Calculated properties

- Gd3BO3S3 (P-1): DFT (r2SCAN) Gd 5d electron count per atom (filled states) 1.5, gadolinium 5d band centre (filled states only, valence band top at zero) -3.64 eV, Gd 4f electron count per atom (filled states) 7.1, gadolinium 4f band centre (filled states only, valence band top at zero) -4.23 eV, B 2p electron count per atom (filled states) 1.0, boron 2p band centre (filled states only, valence band top at zero) -6.19 eV
- Ti4W2In3C3 (titanium tungsten indium carbide) (C2/c): DFT (r2SCAN) Ti 3d electron count per atom (filled states) 2.9, Ti 3d-band center vs. EF (occupied states) -2.63 eV, W 5d electron count per atom (filled states) 4.9, W 5d-band center vs. EF (occupied states) -3.52 eV, In 5s electron count per atom (filled states) 1.1, In 5s-band center vs. EF (occupied states) -6.09 eV
- La2(SO4)3 (R-3c): DFT (r2SCAN) La 5d electron count per atom (filled states) 1.0, lanthanum 5d band centre (filled states only, valence band top at zero) -3.86 eV, La 4f electron count per atom (filled states) 0.2, lanthanum 4f band centre (filled states only, valence band top at zero) -2.45 eV, S 3p electron count per atom (filled states) 1.2, sulfur 3p band centre (filled states only, valence band top at zero) -5.80 eV
- NiAsSe (Pca21): DFT (r2SCAN) Se 4p electron count per atom (filled states) 4.4, Se 4p-band center vs. EF (occupied states) -4.35 eV
- ErFe2Si2 (erbium iron silicide) (I4/mmm): DFT (r2SCAN) Er 5d electron count per atom (filled states) 2.4, Er 5d-band center vs. EF (occupied states) -3.01 eV, Fe 3d electron count per atom (filled states) 6.8, Fe 3d-band center vs. EF (occupied states) -2.80 eV, Si 3p electron count per atom (filled states) 3.2, Si 3p-band center vs. EF (occupied states) -3.58 eV
- NH4Te2 (I-42m): r²SCAN+rVV10 Te 5p electron count per atom (filled states) 4.3, Te 5p-band center vs. EF (occupied states) -2.57 eV
- Sr2Ag3Zn5 intermetallic (Ibam): DFT (r2SCAN) Ag 4d electron count per atom (filled states) 9.9, Ag 4d-band center vs. EF (occupied states) -5.13 eV, Zn 3d electron count per atom (filled states) 10, Zn 3d-band center vs. EF (occupied states) -7.49 eV
- Sc4CoIn intermetallic (Immm): DFT (r2SCAN) In 5p electron count per atom (filled states) 3.0, In 5p-band center vs. EF (occupied states) -1.69 eV
- C17H13AgClN3S (P-1): r²SCAN+rVV10 H 1s electron count per atom (filled states) 0.7, hydrogen 1s band centre (filled states only, valence band top at zero) -6.15 eV, S 3p electron count per atom (filled states) 3.8, sulfur 3p band centre (filled states only, valence band top at zero) -4.07 eV, Cl 3p electron count per atom (filled states) 5.7, chlorine 3p band centre (filled states only, valence band top at zero) -1.99 eV
- Ca2PuO5 (calcium plutonium oxide) (C2/c): r²SCAN+U Pu 6d electron count per atom (filled states) 1.6, plutonium 6d band centre (filled states only, valence band top at zero) -3.42 eV, Pu 5f electron count per atom (filled states) 4.7, plutonium 5f band centre (filled states only, valence band top at zero) -1.89 eV, O 2p electron count per atom (filled states) 4.8, oxygen 2p band centre (filled states only, valence band top at zero) -2.34 eV
- Ag6InGa intermetallic (R-3): DFT (r2SCAN) Ag 4d electron count per atom (filled states) 9.8, Ag 4d-band center vs. EF (occupied states) -4.95 eV, In 5s electron count per atom (filled states) 1.4, In 5s-band center vs. EF (occupied states) -5.74 eV, In 5p electron count per atom (filled states) 2.6, In 5p-band center vs. EF (occupied states) -3.03 eV
- Na3Ba2NpO6 (C2/m): r²SCAN+U O 2p electron count per atom (filled states) 5.0, oxygen 2p band centre (filled states only, valence band top at zero) -2.75 eV
- ScMg2Rh intermetallic (P4mm): DFT (r2SCAN) Sc 3d electron count per atom (filled states) 1.9, Sc 3d-band center vs. EF (occupied states) -1.97 eV, Rh 4d electron count per atom (filled states) 8.6, Rh 4d-band center vs. EF (occupied states) -2.65 eV
- C14H19NO5 (P1): r²SCAN+rVV10 C 2p electron count per atom (filled states) 2.7, carbon 2p band centre (filled states only, valence band top at zero) -4.64 eV, H 1s electron count per atom (filled states) 0.7, hydrogen 1s band centre (filled states only, valence band top at zero) -5.23 eV, O 2p electron count per atom (filled states) 4.5, oxygen 2p band centre (filled states only, valence band top at zero) -3.87 eV
- PbCe2Si2S8 (Cc): DFT (r2SCAN) Si 3p electron count per atom (filled states) 2.2, S 3p electron count per atom (filled states) 4.6, sulfur 3p band centre (filled states only, valence band top at zero) -3.16 eV
- AmB2O4Cl (P-1): DFT (r2SCAN) Am 6d electron count per atom (filled states) 1.1, americium 6d band centre (filled states only, valence band top at zero) -4.09 eV, Am 5f electron count per atom (filled states) 6.2, americium 5f band centre (filled states only, valence band top at zero) -0.61 eV, B 2p electron count per atom (filled states) 1.1, boron 2p band centre (filled states only, valence band top at zero) -6.78 eV
- Cu6Au3Ga intermetallic (P21/m): DFT (r2SCAN) Ga 4p electron count per atom (filled states) 2.8, Ga 4p-band center vs. EF (occupied states) -4.08 eV
- ZnCr2Te4 (zinc chromium telluride) (Fd-3m): r²SCAN+rVV10 Zn 3d electron count per atom (filled states) 10, Zn 3d-band center vs. EF (occupied states) -7.69 eV, Cr 3d electron count per atom (filled states) 4.8, Cr 3d-band center vs. EF (occupied states) -2.54 eV, Te 5s electron count per atom (filled states) 1.8, Te 5s-band center vs. EF (occupied states) -11.56 eV
- CuZnSn (F-43m): DFT (r2SCAN) Sn 5p electron count per atom (filled states) 3.4, Sn 5p-band center vs. EF (occupied states) -3.21 eV
- BaAu6Ga intermetallic (R-3m): DFT (r2SCAN) Ga 4p electron count per atom (filled states) 2.5, Ga 4p-band center vs. EF (occupied states) -3.83 eV
- LaHfSn intermetallic (P4/nmm): DFT (r2SCAN) La 5d electron count per atom (filled states) 2.2, La 5d-band center vs. EF (occupied states) -1.48 eV, La 4f electron count per atom (filled states) 0.1, La 4f-band center vs. EF (occupied states) -1.16 eV, Hf 5d electron count per atom (filled states) 2.9, Hf 5d-band center vs. EF (occupied states) -1.44 eV
- C6H22CuN4O8 (P-1): r²SCAN+rVV10 C 2p electron count per atom (filled states) 2.4, carbon 2p band centre (filled states only, valence band top at zero) -6.42 eV, O 2p electron count per atom (filled states) 4.9, oxygen 2p band centre (filled states only, valence band top at zero) -4.33 eV
- MoRh4Pt7 intermetallic (P-1): DFT (r2SCAN) Mo 4d electron count per atom (filled states) 5.1, Mo 4d-band center vs. EF (occupied states) -3.48 eV, Rh 4d electron count per atom (filled states) 8.2, Rh 4d-band center vs. EF (occupied states) -2.79 eV, Pt 5d electron count per atom (filled states) 8.9, Pt 5d-band center vs. EF (occupied states) -3.85 eV
- Mg3TaRh4 intermetallic (Pmmm): DFT (r2SCAN) Ta 5d electron count per atom (filled states) 3.8, Ta 5d-band center vs. EF (occupied states) -3.61 eV, Rh 4d electron count per atom (filled states) 8.6, Rh 4d-band center vs. EF (occupied states) -2.53 eV
- NbV2Mo intermetallic (Pmma): DFT (r2SCAN) Nb 4d electron count per atom (filled states) 4.3, Nb 4d-band center vs. EF (occupied states) -2.16 eV, V 3d electron count per atom (filled states) 3.9, V 3d-band center vs. EF (occupied states) -1.33 eV, Mo 4d electron count per atom (filled states) 5.3, Mo 4d-band center vs. EF (occupied states) -2.21 eV
- Nb6GaC4 (niobium gallium carbide) (Cmcm): DFT (r2SCAN) C 2p electron count per atom (filled states) 3.2, C 2p-band center vs. EF (occupied states) -4.60 eV
- Mg3MnIr2 intermetallic (Fd-3m): DFT (r2SCAN) Mn 3d electron count per atom (filled states) 5.7, Mn 3d-band center vs. EF (occupied states) -2.92 eV, Ir 5d electron count per atom (filled states) 8.4, Ir 5d-band center vs. EF (occupied states) -2.77 eV
- Ti5AlGe3 (titanium aluminum germanide) (P63/mcm): DFT (r2SCAN) Al 3p electron count per atom (filled states) 2.2, Al 3p-band center vs. EF (occupied states) -3.53 eV
- Y2ScSnC (P4/mmm): DFT (r2SCAN) Y 4d electron count per atom (filled states) 2.1, Sc 3d electron count per atom (filled states) 1.7, Sc 3d-band center vs. EF (occupied states) -2.19 eV, Sn 5s electron count per atom (filled states) 1.4, Sn 5s-band center vs. EF (occupied states) -7.92 eV, Sn 5p electron count per atom (filled states) 3.2
- NbSbO5 (C2/c): DFT (r2SCAN) Nb 4d electron count per atom (filled states) 2.5, niobium 4d band centre (filled states only, valence band top at zero) -3.99 eV, Sb 5s electron count per atom (filled states) 0.6, antimony 5s band centre (filled states only, valence band top at zero) -8.68 eV, Sb 5p electron count per atom (filled states) 1.0, antimony 5p band centre (filled states only, valence band top at zero) -5.37 eV
- AuV2O6 (gold vanadium oxide) (C2/c): r²SCAN+U Au 5d electron count per atom (filled states) 9.0, gold 5d band centre (filled states only, valence band top at zero) -3.72 eV, V 3d electron count per atom (filled states) 2.9, vanadium 3d band centre (filled states only, valence band top at zero) -4.81 eV, O 2p electron count per atom (filled states) 4.8, oxygen 2p band centre (filled states only, valence band top at zero) -4.15 eV
- VZnAl2 intermetallic (I-4m2): DFT (r2SCAN) V 3d electron count per atom (filled states) 4.2, V 3d-band center vs. EF (occupied states) -1.40 eV, Zn 3d electron count per atom (filled states) 9.9, Zn 3d-band center vs. EF (occupied states) -7.54 eV, Al 3p electron count per atom (filled states) 2.6, Al 3p-band center vs. EF (occupied states) -3.73 eV